Calculated properties

With DD-PBE0 on HSE06 geometries, we obtain for the Ta_Sn-Zn_Sn complex in rutile SnO₂ (space group P4₂/mnm, tetragonal) (charge +1, spin 1, about C1 symmetry, nucleus: Ta with 6 O at 1.86 to 2.09 Å, part of the defect, 4.9 Å from the atom with the most spin) (remark: transition-metal guests' couplings missed their lab check; the isotropic part lacks core polarization) a dipolar hyperfine coupling constant of ¹⁸¹Ta (T in A∥ = a_iso + 2T) of -0.07 MHz.

Calculations on the Mg_Hf-Ta_Hf complex in ordered Hf₀.₅Zr₀.₅O₂ (space group Pc, monoclinic) (polar orthorhombic phase, Hf and Zr in alternate (001) planes, charge -2, spin 1/2, about C1 symmetry, nucleus: Ta with 7 O at 2.01 to 2.31 Å, part of the defect and with the most spin) with HSE (remark: transition-metal guests' couplings missed their lab check; the orbital term is left out, and may be large; the isotropic part lacks core polarization; in a test radical the isotropic part was over 25% off the all-electron value) yield a dipolar hyperfine coupling constant of ¹⁸¹Ta (T in A∥ = a_iso + 2T) of -75.3 MHz.

With r2SCAN on HSE06 geometries, we obtain for the Si_Hf-Ta_Hf complex in o-HfO₂ (space group Pca2₁, orthorhombic) (charge -2, spin 1/2, about C1 symmetry, nucleus: Ta with 7 O at 1.99 to 2.34 Å, part of the defect and with the most spin) (remark: transition-metal guests' couplings missed their lab check; the electron may be partly the host's own; the orbital term is left out, and may be large; the isotropic part lacks core polarization; in a test radical the isotropic part was over 25% off the all-electron value) a dipolar hyperfine coupling constant of ¹⁸¹Ta (T in A∥ = a_iso + 2T) of -63.2 MHz.